Calculated properties

| formula | symmetry | case | method | remark | result |
|---|---|---|---|---|---|
| 2H-molybdenum diselenide | - | Ca$_\text{Mo}$, optimal growth conditions for doping, Ca at -4.65 eV and Mo at -2.27 eV on a chemical-potential scale where the pure elements are 0 | r²SCAN+rVV10 with HSE06 band edges | not checked against measurements | charge-state 0 formation energy (E$_{F}$ at the VB maximum) 4.31 eV; charge-state -1 formation energy (E$_{F}$ at the VB maximum) 4.71 eV; charge-state -2 formation energy (E$_{F}$ at the VB maximum) 5.60 eV; defect formation enthalpy with the Fermi energy at midgap 4.01 eV |
| α-Ga2O3 (R-3c) with Sb on 6.25% of the Ga sites (2.6×10²¹ cm⁻³) | - | periodic array of neutral dopants, at the undoped r2SCAN lattice, no spin-orbit coupling | LAK on r²SCAN geometries | not checked against measurements; one dopant per cell can't show mixed charge states | ratio of free-carrier concentration in the host bands to dopant concentration 0.00 |
| ScBr$_{3}$(ad) → ScBr$_{2}$(ad) + Br(ad) on Al/Sc-terminated Al$_{3}$Sc(111) precovered with CH$_{3}$CH(CH$_{2}$)CH$_{3}$ at 3.4 × 10¹⁴ cm⁻² | - | 1.16 nm² surface supercell | r²SCAN+rVV10//rev-vdW-DF2 | the same calculation in rev-vdW-DF2 missed its lab check on clean surfaces' barriers; the barrier may be too high, as the path starts above the reactants' lowest state; the saddle has no imaginary mode on a rigid slab; the layer rearranges into a higher form than its reference, and a lower one may exist; any barrier to entering the layer is left out | transition-state energy relative to the gas-phase reactant -1.05 eV |
| wurtzite AlN | P63mc | C on N's site next to interstitial H, charge +4, C1 symmetry, local vibrational mode: the highest of 4, mainly a stretch of C-H | r2SCAN | the structure may be metastable in r2SCAN | mode kinetic energy fraction on the defect H 0.93; mode kinetic energy fraction on the defect C 0.07; angle of the mode eigenvector to the crystallographic c axis at the defect's hydrogen atom 82 ° |